Task: estimate the r²SCAN result for trigonal Sr₂RhC₂ (P-3m1, #164).
Answer: closest C–C contact distance 1.30 Å, shortest Rh–C distance 2.01 Å and shortest Sr–C distance 2.82 Å

Q: What does r2SCAN+U+rVV10 give for rhombohedral RbTl₂VBr₆ (R-3, #148)?
A: The shortest V–Br distance is 2.55 Å, the shortest Rb–Br distance is 3.30 Å and the shortest Tl–Br distance is 3.30 Å.

Task: estimate the r2SCAN+U result for triclinic LaNiO₂(O₂) (P-1, #2).
Answer: closest O–O contact distance 1.45 Å, shortest Ni–O distance 1.80 Å and shortest La–O distance 2.47 Å

Task: estimate the r2SCAN+rVV10 result for triclinic potassium metathiosilicate (K₂SiS₃) (P-1, #2).
Answer: shortest Si–S distance 2.07 Å and shortest K–S distance 3.14 Å

Q: What does r²SCAN give for hexagonal MgTa₂N₃ (P6₃/mcm, #193)?
A: The shortest Ta–N distance is 2.12 Å and the shortest Mg–N distance is 2.15 Å.

Task: estimate the r²SCAN result for orthorhombic Lu₂Ni₃B₆ (Cmmm, #65).
Answer: closest B–B contact distance 1.71 Å, shortest Ni–B distance 2.10 Å and shortest Lu–B distance 2.68 Å

Task: estimate the r²SCAN result for orthorhombic Sr₂MgSnO₅ (Cmc2₁, #36).
Answer: shortest Mg–O distance 1.93 Å, shortest Sn–O distance 2.05 Å and shortest Sr–O distance 2.43 Å

Q: What does r²SCAN give for tetragonal ScAu₄Zn₃ (P4/mmm, #123)?
A: The shortest Au–Zn distance is 2.74 Å and the shortest Sc–Au distance is 2.83 Å.

Task: estimate the r2SCAN+rVV10 result for WMoSeS3 (P-6m2).
Answer: shortest Mo–S distance 2.41 Å, shortest W–S distance 2.41 Å and shortest Mo–Se distance 2.51 Å

Q: What does r²SCAN give for hexagonal La₃TcO₆(BO₃) (P6₃, #173)?
A: The shortest B–O distance is 1.38 Å, the shortest Tc–O distance is 1.91 Å and the shortest La–O distance is 2.44 Å.

Task: estimate the r²SCAN result for hexagonal Ta₂CoAl₃ (P6₃/mmc, #194).
Answer: shortest Co–Al distance 2.45 Å and shortest Ta–Al distance 2.89 Å

Q: What does r²SCAN give for rhombohedral Mg₂SnS (R-3m, #166)?
A: The shortest Mg–S distance is 2.57 Å and the shortest Mg–Sn distance is 3.04 Å.

Q: What does r²SCAN give for orthorhombic Ca₂BiIrO₈ (Cmmm, #65)?
A: The shortest Ir–O distance is 1.79 Å, the shortest Bi–O distance is 2.02 Å and the shortest Ca–O distance is 2.22 Å.

Q: What does r²SCAN give for orthorhombic Ni₂AuAl (Pmmn, #59)?
A: The shortest Ni–Al distance is 2.51 Å and the shortest Ni–Au distance is 2.60 Å.

Task: estimate the r²SCAN result for Li8Be5(BO3)6 (P-1).
Answer: shortest B–O distance 1.35 Å, shortest Be–O distance 1.56 Å and shortest Li–O distance 1.86 Å

Q: What does r²SCAN give for Ba2AgIn4Sn3 (P-4m2)?
A: The shortest In–Sn distance is 2.87 Å, the shortest Ag–In distance is 2.91 Å and the shortest Ba–Ag distance is 3.77 Å.

Q: What does r2SCAN+rVV10 give for tetragonal Y₅Bi₄Se (I4/m, #87)?
A: The shortest Y–Se distance is 3.01 Å and the shortest Y–Bi distance is 3.09 Å.

Task: estimate the r²SCAN result for Sc8Si3Te4S (R-3m).
Answer: shortest Sc–Si distance 2.68 Å, shortest Sc–S distance 2.72 Å and shortest Sc–Te distance 2.96 Å

Q: What does r²SCAN give for SrIrGa2 (Cmcm)?
A: The shortest Ir–Ga distance is 2.56 Å and the shortest Sr–Ir distance is 3.07 Å.

Task: estimate the r2SCAN+rVV10 result for monoclinic BaSn₂Bi (Cm, #8).
Answer: closest Sn–Sn contact distance 2.96 Å, shortest Sn–Bi distance 3.24 Å, shortest Ba–Sn distance 3.53 Å and shortest Ba–Bi distance 3.58 Å

Q: What does r²SCAN give for tetragonal Zr₁₀VBi₅ (I422, #97)?
A: The shortest V–Bi distance is 2.84 Å, the closest Zr–Zr contact distance is 2.84 Å, the shortest Zr–V distance is 2.94 Å and the shortest Zr–Bi distance is 3.00 Å.

Q: What does r2SCAN+rVV10 give for triclinic K₂Zr₇Cl₁₈ (P-1, #2)?
A: The shortest Zr–Cl distance is 2.48 Å and the shortest K–Cl distance is 3.42 Å.

Q: What does r2SCAN+rVV10 give for monoclinic Tl₃Bi₂CrSe₆ (C2/m, #12)?
A: The shortest Cr–Se distance is 2.59 Å, the shortest Bi–Se distance is 2.92 Å and the shortest Tl–Se distance is 3.19 Å.

Q: What does r2SCAN+rVV10 give for orthorhombic FrK₄I₅ (Immm, #71)?
A: The shortest K–I distance is 3.47 Å and the shortest Fr–I distance is 3.63 Å.